First-principles data

* Mg3CdSn2O6 in Pm, Li-on-Sn substitution (4-fold site), 1/4 substitution: DFT (r2SCAN) cell length a 6.549 angstrom, unit cell dimension b 4.290 angstrom, c 6.388 angstrom, ⟨dNN⟩ (dopant site, 4-fold coordination) 2.123 angstrom, relative change in volume per atom -3.153 %
* Ag4TeO5 in I4/m: DFT (r2SCAN) cell length a 8.394 angstrom, c 3.902 angstrom, D_calc 7.720 g/cm3, average nearest-neighbor distance 2.085 angstrom, separation of the closest pair of atoms 1.928 angstrom
* Hf3Cu2Zn3 in P-62m: DFT (r2SCAN) cell length a 6.575 angstrom, c 3.563 angstrom
* HgIn4P4S in R3m: DFT (r2SCAN) cell length a 4.176 angstrom, c 51.27 angstrom
* gittinsite (CaZrSi2O7), Sb-on-Si substitution, 1/6 substitution: hybrid DFT (HSE06) cell length a 6.953 angstrom, unit cell dimension b 8.760 angstrom, c 4.760 angstrom, ⟨dNN⟩ (dopant site, 4-fold coordination) 1.959 angstrom, relative change in volume per atom 3.422 %
* Cd5ZnSeTe5 in Cm: DFT (r2SCAN) cell length a 16.80 angstrom, unit cell dimension b 4.524 angstrom, c 10.83 angstrom
* MnCoPd3Ni3 in P4mm, Mg-on-Mn substitution, 1/4 substitution: DFT (PBEsol) cell length a 3.711 angstrom, c 7.240 angstrom, ⟨dNN⟩ (dopant site, 12-fold coordination) 2.628 angstrom, relative change in volume per atom 0.576 %
* Zr2N2S in P-3m1, O substituting for N, 1 in 12: DFT (r2SCAN) cell length a 3.624 angstrom, c 6.425 angstrom, ⟨dNN⟩ (dopant site, 4-fold coordination) 2.188 angstrom, relative change in volume per atom 0.066 %
* A15 Mo3Al, Co-on-Mo substitution, Co doping level: 16.7%: DFT (r2SCAN) cell length a 4.897 angstrom, ⟨dNN⟩ (dopant site, 14-fold coordination) 2.842 angstrom, relative change in volume per atom -2.969 %
* RuCo2NiAl4 in P4/mmm, Mn substituting for Ru, 1 in 4: DFT (r2SCAN) (remark: doubtful: the cells may be in different spin or electronic states, so their differences needn't come from the stated change) cell length a 5.743 angstrom, c 2.919 angstrom, ⟨dNN⟩ (dopant site, 8-fold coordination) 2.565 angstrom, relative change in volume per atom 0.553 %
* SrZn in Pnma: DFT (r2SCAN) cell length a 8.839 angstrom, unit cell dimension b 4.575 angstrom, c 6.220 angstrom, D_calc 4.040 g/cm3, average nearest-neighbor distance 2.927 angstrom, separation of the closest pair of atoms 2.571 angstrom
* CsFeS2O8 in P-3, N-on-O substitution (2-fold site), N doping level: 12.5%: DFT (r2SCAN) (remark: not the ground state) cell length a 4.956 angstrom, c 8.702 angstrom, avg. dopant–NN distance 1.585 angstrom, relative change in volume per atom -0.173 %
* SrLaZn2Si2, (11-20)-oriented film, slab thickness of about 8 Å, surface indexed in the ordered cell: DFT (PBEsol) cell length a 7.292 angstrom, unit cell dimension b 8.761 angstrom, average nearest-neighbor distance 2.622 angstrom, thickness between the outermost atoms 6.436 angstrom
* BeZnS2 in Cm: hybrid DFT (HSE06) cell length a 6.293 angstrom, unit cell dimension b 3.633 angstrom, c 6.332 angstrom, D_calc 3.369 g/cm3, average nearest-neighbor distance 2.162 angstrom, lattice parameter β (conventional cell) 109.4 degrees
* SiWO5 in C2/c, B substituting for Si, 1 in 4: DFT (PBEsol) cell length a 7.341 angstrom, unit cell dimension b 7.405 angstrom, c 7.334 angstrom, ⟨dNN⟩ (dopant site, 4-fold coordination) 1.463 angstrom, relative change in volume per atom -3.295 %
* Zn3V2O8 in Cmce, Re substituting for V, 1 in 4: DFT (r2SCAN) cell length a 6.077 angstrom, unit cell dimension b 11.64 angstrom, c 8.290 angstrom, ⟨dNN⟩ (dopant site, 4-fold coordination) 1.845 angstrom, relative change in volume per atom 1.837 %